Computed values

Task: estimate the HSE06 on r2SCAN geometries result for a Zn atom (bonded to 3 O and 1 H; to 4 O without the defect; 1.72 Å from the defect) at an O vacancy holding one H (charge +1; as H on metal; the missing O was bonded to 1 Ga and 3 Zn; nearest metals Zn at 1.8 Å, Zn at 2.0 Å, Zn at 2.3 Å, Ga at 2.9 Å and Zn at 3.4 Å) in a-In–Ga–Zn–O with cation ratio In:Ga:Zn = 2:1:3 (remark: such values missed their lab check; a learned potential made the glass).
Answer: QCC C_Q for Zn-67 -9.4 MHz

Task: estimate the r²SCAN result for a Zn atom (bonded to 4 O; 3.70 Å from the defect) at an O vacancy holding two H (charge 0; as two H on metals; the missing O was bonded to 2 In and 1 Ga; nearest metals In at 1.8 Å, In at 2.1 Å, Ga at 2.9 Å, In at 3.2 Å and In at 3.5 Å) in a-In–Ga–Zn–O with cation ratio In:Ga:Zn = 10:1:1 (remark: such values missed their lab check; a learned potential made the glass).
Answer: QCC C_Q for Zn-67 17.3 MHz and EFG tensor asymmetry 0.32

Task: estimate the r²SCAN result for a Zn atom (bonded to 5 O; 3.60 Å from the defect) at interstitial H (charge +1; as a hydroxyl; nearest metals Zn at 2.5 Å, Zn at 2.5 Å, Zn at 2.7 Å, Zn at 2.7 Å and In at 2.8 Å) in amorphous In-Zn oxide (In:Zn = 1:2) (remark: such values missed their lab check; a learned potential made the glass).
Answer: QCC C_Q for Zn-67 -13.2 MHz and EFG tensor asymmetry 0.61

Q: What does HSE06 on r2SCAN geometries give for a Zn atom (bonded to 6 O at 1.98 to 2.47 Å) in gallium zinc oxide (amorphous, 2 Ga per 1 Zn) (pristine, quenched model 3) (remark: such values missed their lab check; a learned potential made the glass)?
A: The QCC C_Q for Zn-67 is 19.7 MHz.

Q: What does HSE06 on r2SCAN geometries give for a Zn atom (bonded to 4 O; 3.66 Å from the defect) (the lower in coupling of 2 such) at an O vacancy holding one H (charge -1; as H on metal; the missing O was bonded to 1 In and 3 Zn; nearest metals Zn at 1.9 Å, Zn at 2.0 Å, Zn at 2.1 Å, In at 2.6 Å and Zn at 3.1 Å) in indium zinc oxide (amorphous, 1 In per 5 Zn) (remark: such values missed their lab check; a learned potential made the glass; metals trap two of the electrons, and in HSE06 such forms are almost never as stable as charge +1)?
A: The QCC C_Q for Zn-67 is -35.1 MHz.

Task: estimate the HSE06 on r2SCAN geometries result for a Zn atom (bonded to 4 O; 3.21 Å from the defect) at an O vacancy (charge +2; the missing O was bonded to 4 Zn; nearest metals Zn at 2.4 Å, Zn at 2.5 Å, Zn at 2.7 Å, Zn at 2.8 Å and Zn at 3.2 Å) in gallium zinc oxide (amorphous, 1 Ga per 2 Zn) (remark: such values missed their lab check; a learned potential made the glass; the sign means little, as η is near 1).
Answer: QCC C_Q for Zn-67 -27.6 MHz

Q: What does r²SCAN give for a Zn atom (bonded to 4 O at 1.97 to 2.15 Å) in indium zinc oxide (amorphous, 1 In per 1 Zn) (pristine, quenched model 6) (remark: such values missed their lab check; a learned potential made the glass)?
A: The QCC C_Q for Zn-67 is 21.6 MHz and the EFG tensor asymmetry is 0.82.

Q: What does HSE06 on r2SCAN geometries give for a Zn atom (bonded to 4 O at 1.96 to 2.00 Å) in a-In–Ga–Zn–O with cation ratio In:Ga:Zn = 5:1:3 (pristine, quenched model 6) (remark: such values missed their lab check; a learned potential made the glass)?
A: The QCC C_Q for Zn-67 is 31.3 MHz.

Q: What does HSE06 on r2SCAN geometries give for a Zn atom (bonded to 4 O and 1 H; to 4 O without the defect; 1.82 Å from the defect) at interstitial H (charge -1; as H on metal; nearest metals Zn at 1.7 Å, Zn at 1.8 Å, Ga at 3.0 Å, Ga at 3.1 Å and Ga at 3.1 Å) in gallium zinc oxide (amorphous, 1 Ga per 1 Zn) (remark: such values missed their lab check; a learned potential made the glass; usually not the lowest form at this charge; the sign means little, as η is near 1)?
A: The QCC C_Q for Zn-67 is 23.9 MHz.

Q: What does r²SCAN give for a Zn atom (bonded to 5 O at 1.98 to 2.30 Å) in a-In–Ga–Zn–O with cation ratio In:Ga:Zn = 3:2:1 (pristine, quenched model 5) (remark: such values missed their lab check; a learned potential made the glass)?
A: The QCC C_Q for Zn-67 is 18.5 MHz and the EFG tensor asymmetry is 0.06.

Task: estimate the r²SCAN result for a Zn atom (bonded to 4 O; 3.24 Å from the defect) (the lower in coupling of 2 such) at an O vacancy with one H 2.2 Å away (charge -1; as H on metal; the missing O was bonded to 1 In and 3 Zn; the metals nearest to the vacant site are Zn at 1.6 Å, In at 1.9 Å, Zn at 2.1 Å, Zn at 2.2 Å and Zn at 3.2 Å) in indium zinc oxide (amorphous, 1 In per 3 Zn) (remark: such values missed their lab check; a learned potential made the glass; the structure isn't a minimum in HSE06; it may ionize in a larger cell; metals trap two of the electrons, and in HSE06 such forms are almost never as stable as charge +1; the sign means little, as η is near 1).
Answer: QCC C_Q for Zn-67 -26.2 MHz and EFG tensor asymmetry 0.93

Q: What does r²SCAN give for a Zn atom (bonded to 4 O at 1.88 to 2.10 Å) in a-In–Ga–Zn–O with cation ratio In:Ga:Zn = 1:4:1 (pristine, quenched model 3) (remark: such values missed their lab check; a learned potential made the glass)?
A: The QCC C_Q for Zn-67 is 23.5 MHz and the EFG tensor asymmetry is 0.74.

Q: What does LAK on r2SCAN geometries give for a Zn atom (bonded to 4 O; 3.91 Å from the defect) at an O vacancy (charge 0; the missing O was bonded to 4 Zn; nearest metals Zn at 1.6 Å, Zn at 1.7 Å, Zn at 1.8 Å, Zn at 1.8 Å and Ga at 3.5 Å) in a-In–Ga–Zn–O with cation ratio In:Ga:Zn = 1:1:4 (remark: such values missed their lab check; a learned potential made the glass)?
A: The QCC C_Q for Zn-67 is 12.4 MHz.

Task: estimate the LAK on r2SCAN geometries result for a Zn atom (bonded to 4 O; 2.82 Å from the defect) at interstitial H (charge -1; as H on metal; nearest metals Ga at 1.7 Å, Zn at 2.2 Å, In at 2.2 Å, Zn at 2.8 Å and In at 3.1 Å) in a-In–Ga–Zn–O with cation ratio In:Ga:Zn = 1:1:2 (remark: such values missed their lab check; a learned potential made the glass; usually not the lowest form at this charge).
Answer: QCC C_Q for Zn-67 13.2 MHz

Task: estimate the HSE06 on r2SCAN geometries result for a Zn atom (with a share of the trapped electrons; neighbours O at 2.03, 2.04 and 2.07 Å; nearest metal In at 2.64 Å; 5.49 Å from the defect) at interstitial H (charge -1; as a hydroxyl; nearest metals Ga at 2.6 Å, Ga at 2.7 Å, In at 2.9 Å, Ga at 3.0 Å and Ga at 3.4 Å) in amorphous InGaZnO4 (remark: such values missed their lab check; a learned potential made the glass; metals trap two of the electrons, and in HSE06 such forms are almost never as stable as charge +1; includes a lasting rearrangement of the glass).
Answer: QCC C_Q for Zn-67 20.5 MHz and EFG tensor asymmetry 0.48

Q: What does LAK on r2SCAN geometries give for a Zn atom (bonded to 5 O and 1 H; to 5 O without the defect; 1.71 Å from the defect) at interstitial H (charge -1; as H on metal; nearest metals Zn at 1.6 Å, Zn at 1.7 Å, Zn at 2.7 Å, Zn at 2.9 Å and Zn at 3.0 Å) in amorphous Ga-Zn oxide (Ga:Zn = 1:5) (remark: such values missed their lab check; a learned potential made the glass; usually not the lowest form at this charge; includes a lasting rearrangement of the glass)?
A: The QCC C_Q for Zn-67 is -12.5 MHz.

Task: estimate the HSE06 on r2SCAN geometries result for a Zn atom (bonded to 4 O; to 5 O without the defect; 2.62 Å from the defect) at an O vacancy with one H 2.1 Å away (charge -1; as H on metal; the missing O was bonded to 2 In and 2 Zn; the metals nearest to the vacant site are In at 1.4 Å, Zn at 2.2 Å, Zn at 2.6 Å, Zn at 2.7 Å and In at 2.7 Å) in amorphous In-Ga-Zn oxide (In:Ga:Zn = 5:1:6) (remark: such values missed their lab check; a learned potential made the glass; the structure isn't a minimum in HSE06; it may ionize in a larger cell; metals trap two of the electrons, and in HSE06 such forms are almost never as stable as charge +1).
Answer: QCC C_Q for Zn-67 36.2 MHz

Task: estimate the HSE06 on r2SCAN geometries result for a Zn atom (bonded to 4 O at 1.91 to 2.06 Å) in amorphous In-Ga-Zn oxide (In:Ga:Zn = 4:1:1) (defect-free, quenched sample 6) (remark: such values missed their lab check; a learned potential made the glass).
Answer: QCC C_Q for Zn-67 -19.7 MHz

Q: What does HSE06 on r2SCAN geometries give for a Zn atom (bonded to 4 O at 1.93 to 2.05 Å) in gallium zinc oxide (amorphous, 5 Ga per 1 Zn) (pristine, quenched model 4) (remark: such values missed their lab check; a learned potential made the glass)?
A: The QCC C_Q for Zn-67 is -10.0 MHz.

Task: estimate the r²SCAN result for a Zn atom (bonded to 4 O; 3.30 Å from the defect) at interstitial H (charge +1; as a hydroxyl; nearest metals Zn at 2.6 Å, In at 2.7 Å, In at 3.0 Å, In at 3.0 Å and In at 3.0 Å) in a-In–Ga–Zn–O with cation ratio In:Ga:Zn = 2:1:1 (remark: such values missed their lab check; a learned potential made the glass; includes a lasting rearrangement of the glass).
Answer: QCC C_Q for Zn-67 16.3 MHz and EFG tensor asymmetry 0.69

Task: estimate the LAK on r2SCAN geometries result for a Zn atom (bonded to 4 O; 2.62 Å from the defect) at an O vacancy holding two H (charge +2; as one H on metal and a hydroxyl; the missing O was bonded to 4 Zn; nearest metals Zn at 1.8 Å, Zn at 2.1 Å, Zn at 2.7 Å, Zn at 2.9 Å and Ga at 3.5 Å) in a-In–Ga–Zn–O with cation ratio In:Ga:Zn = 1:3:6 (remark: such values missed their lab check; a learned potential made the glass).
Answer: QCC C_Q for Zn-67 -37.3 MHz